DFT results

According to DFT-r2SCAN, the (100) surface plane of InIr [C2/m] (6.5 Å thick) (remark: doubtful: the cells may differ in a second way, such as a distortion that only some of them made, so their differences needn't come from the stated change) has a WF of 4.1 eV.
According to MS-B86bl, the (110) surface plane of In8Au [I4/mmm] (13.9 Å thick) has a WF of 4.0 eV.
According to DFT-PBEsol, the (11-20) surface plane of Zn2MgN2 [P-3m1] (5.0 Å thick) has a WF of 4.9 eV.
According to DFT-r2SCAN, a (110) film of PtRhMnMg (≈9-Å-thick layer) has a WF of 4.4 eV.
According to HISS+SOC, a (11-20) film of YMg2As2 (thickness ≈ 11 Å, indices referred to the ordered cell, Cd substituted for the outermost Mg) has a WF of 4.0 eV.
According to DFT-r2SCAN, the (001) surface of CaSn2Bi2 [Cmcm] (4.6 Å film) has a WF of 4.2 eV.
At the DFT-PBEsol level, the (100) surface of SmMnSi [P4/nmm] (7.8 Å film) shows a WF of 3.1 eV.
According to DFT-PBEsol, the (10-10) surface plane of CoFeSi [P-62m] (5.1 Å thick) has a WF of 4.6 eV.
According to DFT-PBEsol, the (010) surface plane of Al5Ni2Co2Ru [Amm2] (4.0 Å thick) has a WF of 4.7 eV.
At the DFT-r2SCAN level, the (110) surface plane of InPtY2 [P4/mmm] (5.0 Å thick) shows a WF of 3.3 eV.
According to DFT-HSE06, the (10-10) surface of NbCu2 [P63/mmc] (12.5 Å film) has a WF of 4.0 eV.
At the DFT-r2SCAN level, the (110) surface plane of Rh2MgSi [Fm-3m] (6.3 Å thick) shows a WF of 4.2 eV.
At the DFT-r2SCAN level, the (11-20) surface of RuB [P-6m2] (5.7 Å film) shows a WF of 4.2 eV.
According to DFT-HSE06, the (100) surface plane of Sn2IrRhBa [I-4m2] (6.7 Å thick) has a WF of 3.5 eV.
According to rMS-RPBEl, a sheet of Ta5Te2 [I4/mmm] (2L) has a WF of 3.7 eV.
At the HISS level, a (100) film of Sn3ScMg2 (film thickness ca. 9 Å, Miller indices {110} referred to the underlying tetragonal lattice) shows a WF of 3.9 eV.
According to DFT-HSE06, a neutral missing Se atom (v_Se) (site 8 of 8) in a sheet of ZrHf4Se8Te2 (30-atom supercell) (remark: doubtful) has a WF of 4.6 eV.
At the DFT (LDA) level, the (11-20) surface of MgSc2O [R3m] (9.6 Å film) shows a WF of 3.2 eV.
According to DFT-PBEsol, the (110) surface of TaRu [Cmmm] (9.0 Å film) has a WF of 4.6 eV.
According to GAM, the (010) surface plane of La6PAs5 [C2/m] (19.4 Å thick) has a WF of 3.4 eV.
At the DFT-PBEsol level, a (010) film of Fe2C (around 10 angstroms thick, outermost iron swapped out for chromium) shows a WF of 4.6 eV.
At the DFT-HSE06 level, the (001) surface plane of AlAu [P4/nmm] (21.0 Å thick) (remark: doubtful) shows a WF of 4.2 eV.
According to DFT-r2SCAN, the (10-10) surface plane of Ga3PdLa3Ge2 [P-62m] (12.5 Å thick) has a WF of 2.5 eV.
According to DFT-r2SCAN, the (110) surface of Hf4RhIn [P4/mmm] (9.1 Å film) has a WF of 4.1 eV.